Formula & System & Functional & Result \\
\hline
gas-phase formation of GaH3 and C2H6 from GaH2(C2H5) and H2 by protonolysis & - & ωB97X-D3(BJ) & r(Ga–C) of the reacting bond in the first reactant 1.97 Å; Mayer bond order of the first reactant's reacting gallium–carbon bond 1.01; Hirshfeld partial charge on the Ga atom of the first reactant 0.42 e; interatomic distance of the second reactant's H–H bond involved in the reaction 0.76 Å; Mayer bond order (MBO) of the second reactant's reacting H–H bond 1.00 \\
the gas-phase protolysis Ga(CH3)2(OH) + H2O → Ga(CH3)(OH)2 + CH4 & - & ωB97X-D3(BJ) & r(Ga–C) of the reacting bond in the first reactant 1.95 Å; Mayer bond order of the first reactant's reacting gallium–carbon bond 1.06; Hirshfeld partial charge on the Ga atom of the first reactant 0.56 e; H–O interatomic distance for the bond undergoing reaction in the second reactant 0.96 Å; Mayer bond index for the H-O bond that reacts in the second reactant 1.00 \\
the product complex of the gas-phase ligand exchange GaH(C2H5)2 + AlH3 → GaH2(C2H5) + AlH2(C2H5) & singlet & ωB97X-D3(BJ) & d(Ga–C) for the bond broken by the reaction 3.88 Å; Ga-C Mayer bond order (bond broken by the reaction) 0.00; d(Al–H) for the bond broken by the reaction 1.75 Å; Al-H Mayer bond order (bond broken by the reaction) 0.49; d(Ga–H) for the bond formed by the reaction 1.75 Å; bond order (Mayer) of the Ga–H bond formed on going from reactants to products 0.45 \\